First-principles data

Q: What does r²SCAN+rVV10//rev-vdW-DF2 give for the reaction CO* → C* + O* on Ru(0001) (remark: not checked against measurements)?
A: The ΔE_rxn (species adsorbed separately) is -0.44 eV.

Task: estimate the RPBE//rev-vdW-DF2 result for the dissociation of adsorbed POF3 into adsorbed PF2O and F on Mo(110) (remark: not checked against measurements).
Answer: ΔE_rxn (species adsorbed separately) -1.52 eV